PBE run on layered hexagonal AlN in P63/mmc, (10-10) surface, 8.6 Å film finished: ionization potential = 4.78 eV [measured: AlN (P63mc): ionisation energy 9.5 eV (air-exposed epitaxial film, unchanged after sputter and anneal, synchrotron ARUPS)]